Calculations on ZnTa3B8 (P6/mmm) (with the lattice vectors of MgTa3B8) with rev-vdW-DF2 yield a near-Fermi-level density of states (DOS, window half-width ≈ 0.4 eV) of 0.232 states/eV per atom. With GGA-PBEsol, we obtain for Mn2Fe4Al3Sn3 (Imm2) a near-Fermi-level density of states (DOS, window half-width ≈ 0.4 eV) of 0.651 states/eV per atom, a spin polarization around the Fermi energy of -19.65 %, a shear modulus (VRH average) of 73.72 GPa, a VRH-averaged elastic modulus E of 185.3 GPa, a highest Γ-point phonon frequency of the simulation cell of 365.4 cm^-1 and a largest atomic spin magnetic moment of 2.363 μB. Calculations on Zr4TiNbN6 (P3m1) with MS2 yield a near-Fermi-level density of states (DOS, window half-width ≈ 0.4 eV) of 0.354 states/eV per atom. With TM, we obtain for FeIr3 (P4/mmm) ((110) biaxial strain, ε = +1.2%) a near-Fermi-level density of states (DOS, window half-width ≈ 0.4 eV) of 1.042 states/eV per atom, a largest atomic spin magnetic moment of 2.734 μB, an energy relative to the unstrained structure of 8.125 meV per atom and an average in-plane normal stress (+ tensile, − compressive) of 7.822 GPa. With SOGGA, we obtain for TaVCu6Zn4 (I4/mmm) (at a pressure of 15 GPa) a near-Fermi-level density of states (DOS, window half-width ≈ 0.4 eV) of 0.452 states/eV per atom. With HSE, we obtain for Zr3CuAu5Al3 (Imm2) a near-Fermi-level density of states (DOS, window half-width ≈ 0.4 eV) of 0.234 states/eV per atom. With HSE, we obtain for CoGe4 (Ccce) a near-Fermi-level density of states (DOS, window half-width ≈ 0.4 eV) of 0.231 states/eV per atom, a shear modulus (VRH average) of 76.10 GPa, a VRH-averaged elastic modulus E of 174.5 GPa, a highest Γ-point phonon frequency of the simulation cell of 274.0 cm^-1, a VRH Poisson's ratio of 0.146 and a polycrystalline P-wave velocity of 5.014 km s⁻¹. With r2SCAN+SOC, we obtain for ordered Mg0.75Zn0.25ZrBi (I4mm) a near-Fermi-level density of states (DOS, window half-width ≈ 0.4 eV) of 0.449 states/eV per atom.